First-principles data

- rhombohedral Hf3 N8 Si3 in No. 166: HSE computed smallest direct gap 3.006 eV
- half-Heusler NbIrSn: MACE-MPA-0 (machine-learned potential) shear modulus (Hill average) 60.47 GPa, Young's modulus (Hill average) 161.3 GPa, elastic constant C11 229.6 GPa, elastic constant C12 127.8 GPa, elastic constant C44 67.84 GPa, Poisson's ratio (Hill average) 0.334
- NiF3 in R-3c, on the lattice of PdF3: r²SCAN lowest optical phonon at the zone centre (negative if imaginary) -402.9 cm⁻¹
- tetragonal Ba1 Cd1 In3 in No. 119, uniaxial strain ε = -1% along [100]: SG4 density of states within about 0.2 eV of the Fermi level 0.329 states/eV per atom
- Ti2Ta2Cr in P-1: HSE12s volume 16.3 Å³ per atom
- tetragonal Al3 Fe4 in No. 139, uniaxial strain ε = +1.5% along [001]: GGA-PBEsol density of states within about 0.2 eV of the Fermi level 0.685 states/eV per atom, spin polarisation near the Fermi level -17.98 %, largest spin moment on one atom 2.051 μB, energy relative to the unstrained cell 0.485 meV/atom, uniaxial stress, positive in tension 1.033 GPa
- Hg4ZnSSe4 in R3m: HSE computed band gap 0.15 eV
- tetragonal Bi1 O1 S1 in No. 139: BEEF-vdW mean electron mass 0.33 electron masses